Crystal & Space group & Method & Theoretical minimum direct energy gap [eV] \\
\hline
AuBaP & I4₁md & HISS+SOC & 0.183 \\